## MoAs (I41md)
CHGNet 0.3.0 (machine-learned potential) results
volume: 16.5 Å³ per atom

## RuCoAl2 (Fm-3m), uniaxial strain ε = -0.8% along [111]
PET-OMat-S (machine-learned potential) results
volume: 12.6 Å³ per atom